DFT results

Compound; Symmetry; System; Functional; Remark; Result
Ir2Ni8Zn (100) surface; C2/m, no. 12; film 12.2 angstroms in thickness; r2SCAN; -; surface formation energy 2.84 J/m2
AuBi2F12; P-1; -; LDA; doubtful: it includes the strain energy of another functional's geometry; ΔEf -1.80 eV/atom
Zr3AlC2 MAX phase; -; Ga substituting for Al, 1 out of 6; SevenNet-0 (machine-learned potential); -; energy of substitution -0.31 eV
BaLaNO; Pmc21, no. 26; -; HISS+SOC; -; "computed widest DOS gap near the Fermi level EF 2.422 eV; computed HOMO-LUMO energy gap ΔEHL 2.422 eV; arithmetic mean of the Voigt and Reuss shear moduli 12.35 GPa; isotropic Young's modulus in the Voigt–Reuss–Hill (VRH) scheme 34.22 GPa; Poisson's ratio from the Hill-averaged bulk and shear moduli 0.385"
Mg2AlGa3Ge2N8; Cm, no. 8; -; HSE06; -; median optical transition energy 8.976 eV
Li2CuRhO4; P2/m; Al substituting for Cu, 1 in 4; PBEsol; doubtful; energy of substitution -5.98 eV
Nb2Ru3Al; P4/mmm; (110) surface, 4.4 Å film; PBEsol; -; computed band gap Eg 0.00 eV
Ca2ZrPbO6; R3, no. 146; Se substituting for O (site 1 of 2), 1 out of 24; SevenNet-0+D3(BJ) (machine-learned potential); -; energy of substitution 4.11 eV
ordered W0.25Mo0.75Ru (11-20) surface; P-6m2, no. 187; film 6.9 angstroms in thickness; HSE06; doubtful: it includes the strain energy of another functional's geometry; surface formation energy 2.93 J/m2
CuPbAsO4 (010) surface; P-1, no. 2; film 11.4 angstroms in thickness; PBEsol; -; surface formation energy 0.27 J/m2
BiSbSeTe2; R-3m; sheet, 2 layers; MS0; -; ionization potential 5.08 eV
Hf3Ti2S5Se5; Cm, no. 8; -; r2SCAN+rVV10; -; mean Hf–neighbor distance (6 nearest neighbors) 2.607 Å